| crystal | system | theory | remark | result |
|---|---|---|---|---|
| elementary step CH3CH(CH3)CH3* → CH3CH(CH2)CH3* + H* at the Al/Ru-terminated (110) surface of RuAl | - | RPBE//rev-vdW-DF2 | the reactant is unbound in this method, so this means little | reaction barrier measured from the adsorbed reactant 0.85 eV |
| elementary step HCOOH* → CHOH* + O* on N(CH3)2-covered Mo(321) with 3.6 preadsorbed N(CH3)2 per nm² | 1.11 nm² surface supercell | optB88-vdW//rev-vdW-DF2 | the same calculation in rev-vdW-DF2 missed its lab check on clean surfaces' barriers | reaction barrier measured from the adsorbed reactant 0.47 eV; ETS(covered) − ETS(clean), both relative to the gas phase 0.31 eV |
| SiH3Cl* → SiH2Cl* + H* on the Si-terminated tetragonal MoSi2(112) surface with 4.0 N(CH3)2/nm² preadsorbed | 1.24 nm² surface supercell | rev-vdW-DF2 | this method missed its lab check on clean surfaces' barriers | reaction barrier measured from the adsorbed reactant 0.73 eV; reverse barrier referenced to the products adsorbed separately 1.23 eV; Ea,app (from the gas-phase reactant) 0.42 eV |
| dissociation of adsorbed CH3CH2I into adsorbed CH3CHI and H on Ru(0001) with 1.3 preadsorbed ethylbenzene molecules per nm² | 1.59 nm² cell, PhEt: ethylbenzene | r²SCAN+rVV10//rev-vdW-DF2 | the same calculation in rev-vdW-DF2 missed its lab check on clean surfaces' barriers; further bonds break past the saddle; the top lies below the separated reactants or products | reaction barrier measured from the adsorbed reactant 0.92 eV |
| the reaction CH3CHCHC(CH3)O* → CH3CCHC(CH3)O* + H* on Al-terminated NiAl(100) | - | RPBE//rev-vdW-DF2 | - | reaction barrier measured from the adsorbed reactant 1.13 eV; Ea,app (from the gas-phase reactant) -0.97 eV |
| reaction Ir(hfac)(CO)2* → Ir(CF3C(O)CC(CF3)O)(CO)2* + H* on Ir(211) precovered with 7.7 NH per nm² | 1.82 nm² cell, hfac: hexafluoroacetylacetonate | rev-vdW-DF2 | this method missed its lab check on clean surfaces' barriers; an adsorbed state may be short-lived; it may split as it lands; the barrier may be far too high, as the path may not begin at the reactant's lowest pose | reaction barrier measured from the adsorbed reactant 1.46 eV |
| elementary step Cu(CF3C(O)CC(CF3)O)* → Cu* + CF3C(O)CC(CF3)O* on θ-CuAl2(101) with Al/Cu termination | - | RPBE//rev-vdW-DF2 | an earlier saddle may be higher | reaction barrier measured from the adsorbed reactant 0.19 eV |
| cleavage of SiH2I2* into SiH2I* + I* on a CoSi2(111) slab terminated by Si and pre-covered by 3.6 CO per nm² | 1.12 nm² surface supercell | r²SCAN+rVV10//rev-vdW-DF2 | the same calculation in rev-vdW-DF2 missed its lab check on clean surfaces' barriers | reaction barrier measured from the adsorbed reactant 0.44 eV; reverse barrier referenced to the products adsorbed separately 1.45 eV; ETS(covered) − ETS(clean), both relative to the gas phase 0.16 eV |
| H elimination from adsorbed SiH3N(CH3)2 to adsorbed SiH2N(CH3)2 on Si-terminated IrSi(011) (lattice axes b < a < c) carrying 7.6 Cl/nm² | 1.57 nm² surface supercell | optB88-vdW//rev-vdW-DF2 | the same calculation in rev-vdW-DF2 missed its lab check on clean surfaces' barriers; it may split as it lands; the layer rearranges into a higher form than its reference, and a lower one may exist | reaction barrier measured from the adsorbed reactant 0.63 eV |
| C–O bond scission of adsorbed CO to C* and O* on Rh(100) | - | r²SCAN+rVV10//rev-vdW-DF2 | the same calculation in rev-vdW-DF2 missed its lab check | reaction barrier measured from the adsorbed reactant 2.01 eV; Ea,app (from the gas-phase reactant) -0.32 eV |
| loss of one Cl atom from adsorbed AlCl2F to the surface, forming AlClF* and Cl*, on Al-terminated Ni2Al3(10-11) | - | r²SCAN+rVV10//rev-vdW-DF2 | the same calculation in rev-vdW-DF2 missed its lab check | reaction barrier measured from the adsorbed reactant 0.50 eV; Ea,app (from the gas-phase reactant) -2.24 eV |
| splitting of surface-bound TiF3 into surface-bound TiF2 and one fluorine adatom on the silicon/titanium-terminated (131) face of C54 TiSi2 (a-axis shortest, c-axis longest) | - | optB88-vdW//rev-vdW-DF2 | the same calculation in rev-vdW-DF2 missed its lab check | reaction barrier measured from the adsorbed reactant 1.03 eV |
| the reaction Ta(CH3)3Cl2* → Ta(CH2)(CH3)2Cl2* + H* on Si-terminated TaSi2(10-12) precovered with 13.8 H per nm² | 1.53 nm² cell | r²SCAN+rVV10//rev-vdW-DF2 | the same calculation in rev-vdW-DF2 missed its lab check on clean surfaces' barriers; the surface itself rearranges | reaction barrier measured from the adsorbed reactant 1.89 eV; Ea,app (from the gas-phase reactant) 1.27 eV |